Calculated properties

OFR2 gives ZrTi<sub>5</sub>Sn<sub>2</sub> (I4/mmm) (remark: doubtful: the cell and its end members may not have kept one structure) an energy relative to the composition-weighted average of Ti<sub>3</sub>Sn and Zr<sub>3</sub>Sn in their Pm-3m forms of 20.84 meV atom⁻¹.